Calculated properties

We ran DFT-PBEsol on SnScY [P4/nmm] and found that its density of states N(E) averaged over approximately E_F ± 0.2 eV is 1.038 states/eV per atom, its Hill shear modulus is 39.52 GPa, its Young's modulus (Voigt–Reuss–Hill average) is 99.72 GPa, its elastic stiffness constant C11 is 98.91 GPa, its elastic stiffness constant C12 is 63.59 GPa and its elastic stiffness constant C13 is 36.41 GPa. When a (0001) thin film of Co4Fe (about 8 Å thick ({111} on the underlying cubic axes), with Pt for the outermost Co) is calculated with DFT (LDA), the density of states N(E) averaged over approximately E_F ± 0.2 eV is 1.054 states/eV per atom, the spin polarization P close to the Fermi level is -17.81 % and the maximum site-projected spin moment is 2.375 μ_B. We ran EV93 on a (110) thin film of Mg3CaSr2 (about 9 Å thick (on the ordered crystal's own axes), with Y for the outermost Ca) and found that its density of states N(E) averaged over approximately E_F ± 0.2 eV is 1.221 states/eV per atom. When a (110)-oriented surface of Pd4TaMg3 [P4/mmm] (8.3 Å film) is calculated with DFT-PBEsol, the density of states N(E) averaged over approximately E_F ± 0.2 eV is 0.601 states/eV per atom. We ran DFT-PBEsol on AlGaIrCa [C2/m] and found that its density of states N(E) averaged over approximately E_F ± 0.2 eV is 0.495 states/eV per atom, its Hill shear modulus is 36.80 GPa, its Young's modulus (Voigt–Reuss–Hill average) is 92.47 GPa, its Poisson's ratio ν_H in the Hill approximation is 0.257, its longitudinal acoustic velocity (polycrystalline average) is 3.965 km s⁻¹ and its isotropic aggregate V_S is 2.269 km s⁻¹. We ran vdW-DF2 on Ga3Ni2RhZr3 [P-62m] and found that its density of states N(E) averaged over approximately E_F ± 0.2 eV is 0.599 states/eV per atom. When Zr4C2O [C2/m] is calculated with mBEEF, the density of states N(E) averaged over approximately E_F ± 0.2 eV is 0.340 states/eV per atom. When a (010)-oriented surface of Rh3Ir4Fe [C2/m] (5.4 Å film) is calculated with DFT-r2SCAN, the density of states N(E) averaged over approximately E_F ± 0.2 eV is 1.410 states/eV per atom, the spin polarization P close to the Fermi level is -1.92 % and the maximum site-projected spin moment is 3.416 μ_B. We ran DFT-PBEsol on the (100) surface of ScRuNiSi2 [I-4m2] (9.6 Å film) and found that its density of states N(E) averaged over approximately E_F ± 0.2 eV is 0.543 states/eV per atom. We ran WC on a (100)-oriented surface of SnInRh2 [I4/mmm] (6.5 Å film) and found that its density of states N(E) averaged over approximately E_F ± 0.2 eV is 0.724 states/eV per atom. We ran DFT-r2SCAN on a (001)-oriented surface of TiHf2N2 [C2/m] (16.9 Å film) and found that its density of states N(E) averaged over approximately E_F ± 0.2 eV is 0.467 states/eV per atom. We ran optB88-vdW on a (101)-oriented surface of Sn2Ta [I4/mcm] (6.5 Å film) (remark: doubtful: the cells may differ in a second way, such as a distortion that only some of them made, so their differences needn't come from the stated change) and found that its density of states N(E) averaged over approximately E_F ± 0.2 eV is 0.689 states/eV per atom. We ran DFT-PBEsol on a (100) thin film of AlZn2Mg2 (about 13 Å thick (on the ordered crystal's own axes)) and found that its density of states N(E) averaged over approximately E_F ± 0.2 eV is 0.437 states/eV per atom. When a (110)-oriented surface of In4ZnCa5 [P4/mmm] (8.0 Å film) is calculated with DFT (LDA) (remark: doubtful: the cells may differ in a second way, such as a distortion that only some of them made, so their differences needn't come from the stated change), the density of states N(E) averaged over approximately E_F ± 0.2 eV is 0.735 states/eV per atom. We ran DFT-r2SCAN on the (100) surface of YNiAl2 [Cmmm] (10.4 Å film) and found that its density of states N(E) averaged over approximately E_F ± 0.2 eV is 0.767 states/eV per atom. We ran DFT-r2SCAN on the (100) surface of SrCuGe [I41md] (8.6 Å film) and found that its density of states N(E) averaged over approximately E_F ± 0.2 eV is 0.535 states/eV per atom.